Simulation summary

Pt3Pd [P63/mmc] by HISS => calculated band gap 0.00 eV
Pd₁₃Te₃ [Fd3̄m], nickel on the palladium site (next to 1 Te), site fraction 1/26 by r2SCAN meta-GGA => lattice constant a 12.75 Å, mean distance from the doped site to its nearest neighbour 2.393 Å, change in volume per atom -0.812 %
PuOCl [P4/nmm] by r2SCAN meta-GGA => magnetic moment 1.67 μB/atom
BiSbS₃ [C2/m] by EV93 => calculated band gap 0.93 eV